First-principles data

## GeSb₂Se₂Te₂ in R3̄m
r2SCAN results
volume: 27.3 Å³/atom

## AlIrMo₆ in P4/mmm
PBEsol results
volume: 15.0 Å³/atom

## InB3P2Sb2 in C2
HSE06 results
volume: 17.5 Å³/atom

## CdRb₂F₂Cl₂ in I4/mmm
HSE06 results
volume: 24.4 Å³/atom

## Sr4Ti3O10 in I4/mmm
TM results
volume: 12.8 Å³/atom

## NiMoAs in P6̄2m
MACE-MPA-0 (machine-learned potential) results
volume: 13.4 Å³/atom

## LiCa₂SrBa in P4/mmm
r2SCAN results
volume: 48.3 Å³/atom

## SrRu2Si2 in I4/mmm
HISS results
volume: 18.1 Å³/atom